First-principles data

| crystal | symmetry | system | functional | result |
|---|---|---|---|---|
| AlOCl | Pmmn | sheet, 2 layers | PBE+D3(BJ) | E<sub>vac</sub> − E<sub>CBM</sub> 2.00 eV |
| cubic CsLiMoO<sub>4</sub> | - | Co<sub>Li</sub> defect, 1/4 substitution | revPBE | net spin magnetic moment per cell 2 μB; maximum local spin moment 2.038 μB |
| cubic BaZrO3 | Pm-3m | In substituting for Ba, 1 in 7 | MACE-MPA-0 (machine-learned potential) | substitution energy E<sub>sub</sub> 4.83 eV |
| Al<sub>4</sub>SbPAs<sub>2</sub> | Pm | - | WC | harmonic average of the effective mass of holes over crystal directions 0.254 m₀ |